First-principles data

Within LAK on r2SCAN geometries, a Ga atom (bonded to 5 O; 3.22 Å from the defect) at interstitial H (charge -1; as a hydroxyl; nearest metals Zn at 2.3 Å, Ga at 2.3 Å, Ga at 2.4 Å, Ga at 2.7 Å and Ga at 3.0 Å) in amorphous Ga-Zn oxide (Ga:Zn = 5:1) (remark: such values missed their lab check; a learned potential made the glass; metals trap two of the electrons; includes a lasting rearrangement of the glass) is found to have a nuclear quadrupole coupling constant C_Q of ⁷¹Ga of -14.8 MHz.

A Ga atom (bonded to 4 O; 2.79 Å from the defect) at an O vacancy holding two H (charge +2; as one H on metal and a hydroxyl; the missing O was bonded to 3 Ga; nearest metals Ga at 1.8 Å, Ga at 2.3 Å, Ga at 2.7 Å, Ga at 3.0 Å and Ga at 3.0 Å) in amorphous In-Ga-O with In:Ga = 1:2 was studied in HSE06 on r2SCAN geometries (remark: such values missed their lab check; a learned potential made the glass), where its nuclear quadrupole coupling constant C_Q of ⁷¹Ga equals -20.5 MHz.

A Ga atom (bonded to 5 O at 1.83 to 2.33 Å) in amorphous Ga-Zn-O with Ga:Zn = 1:1 (quenched sample no. 8, free of defects) was studied in r2SCAN meta-GGA (remark: such values missed their lab check; a learned potential made the glass), where its nuclear quadrupole coupling constant C_Q of ⁷¹Ga equals 20.7 MHz and its η_Q equals 0.83.

A Ga atom (bonded to 4 O; 3.74 Å from the defect) at an O vacancy (charge 0; the missing O was bonded to 3 In; nearest metals In at 1.7 Å, In at 2.0 Å, In at 2.3 Å, Ga at 3.0 Å and Ga at 3.5 Å) in amorphous phase of In-Ga-Zn-O with 3:2:1 cation stoichiometry was studied in LAK on r2SCAN geometries (remark: such values missed their lab check; a learned potential made the glass), where its nuclear quadrupole coupling constant C_Q of ⁷¹Ga equals -16.8 MHz.

A Ga atom (bonded to 4 O; 3.37 Å from the defect) at interstitial H (charge -1; as H on metal; nearest metals Ga at 1.6 Å, In at 2.5 Å, In at 2.8 Å, In at 3.0 Å and Ga at 3.2 Å) in amorphous In-Ga-O with In:Ga = 2:1 was studied in HSE06 on r2SCAN geometries (remark: such values missed their lab check; a learned potential made the glass; usually not the lowest form at this charge), where its nuclear quadrupole coupling constant C_Q of ⁷¹Ga equals 28.3 MHz.

A Ga atom (bonded to 4 O; 3.97 Å from the defect) at an O vacancy (charge 0; the missing O was bonded to 1 In and 2 Ga; nearest metals Ga at 1.6 Å, In at 1.9 Å, Ga at 2.4 Å, Zn at 2.8 Å and In at 3.6 Å) in amorphous phase of In-Ga-Zn-O with 1:2:1 cation stoichiometry was studied in HSE06 on r2SCAN geometries (remark: such values missed their lab check; a learned potential made the glass), where its nuclear quadrupole coupling constant C_Q of ⁷¹Ga equals -18.6 MHz.

Within HSE06 on r2SCAN geometries, a Ga atom (bonded to 4 O; to 5 O without the defect; 2.70 Å from the defect) at interstitial H (charge +1; as a hydroxyl; nearest metals Zn at 2.3 Å, Zn at 2.6 Å, In at 2.7 Å, Ga at 2.7 Å and Zn at 2.7 Å) in amorphous InGaZnO4 (cooled at 270 K/ps) (remark: such values missed their lab check; a learned potential made the glass) is found to have a nuclear quadrupole coupling constant C_Q of ⁷¹Ga of 13.4 MHz.

A Ga atom (bonded to 5 O at 1.87 to 2.09 Å) (the lower in coupling of 2 such) in Ga2O3 in the amorphous phase (quenched sample no. 6, free of defects) was studied in HSE06 on r2SCAN geometries (remark: such values missed their lab check; a learned potential made the glass), where its nuclear quadrupole coupling constant C_Q of ⁷¹Ga equals -28.1 MHz.

Within HSE06 on r2SCAN geometries, a Ga atom (bonded to 5 O at 1.89 to 2.04 Å) in amorphous In-Ga-O with In:Ga = 1:1 (quenched sample no. 7, free of defects) (remark: such values missed their lab check; a learned potential made the glass) is found to have a nuclear quadrupole coupling constant C_Q of ⁷¹Ga of 11.8 MHz.

Within r2SCAN meta-GGA, a Ga atom (bonded to 4 O; 2.73 Å from the defect) at interstitial H (charge -1; as a hydroxyl; nearest metals In at 2.4 Å, Ga at 2.5 Å, Ga at 2.7 Å, In at 2.8 Å and In at 2.8 Å) in amorphous phase of In-Ga-Zn-O with 1:4:1 cation stoichiometry (remark: such values missed their lab check; a learned potential made the glass; metals trap two of the electrons, and in HSE06 such forms are almost never as stable as charge +1; includes a lasting rearrangement of the glass) is found to have a nuclear quadrupole coupling constant C_Q of ⁷¹Ga of -8.4 MHz and a η_Q of 0.42.

A Ga atom (bonded to 4 O; 2.96 Å from the defect) at interstitial H (charge -1; as a hydroxyl; nearest metals In at 2.6 Å, Ga at 2.8 Å, In at 2.9 Å, Ga at 3.0 Å and In at 3.1 Å) in amorphous phase of In-Ga-Zn-O with 2:3:1 cation stoichiometry was studied in LAK on r2SCAN geometries (remark: such values missed their lab check; a learned potential made the glass; metals trap two of the electrons, and in HSE06 such forms are almost never as stable as charge +1; includes a lasting rearrangement of the glass), where its nuclear quadrupole coupling constant C_Q of ⁷¹Ga equals 19.7 MHz.

Within r2SCAN meta-GGA, a Ga atom (bonded to 4 O; 2.77 Å from the defect) at interstitial H (charge +1; as a hydroxyl; nearest metals Ga at 2.3 Å, In at 2.4 Å, Ga at 2.5 Å, In at 2.7 Å and Ga at 2.8 Å) in amorphous In-Ga-O with In:Ga = 1:5 (remark: such values missed their lab check; a learned potential made the glass) is found to have a nuclear quadrupole coupling constant C_Q of ⁷¹Ga of 21.6 MHz and a η_Q of 0.58.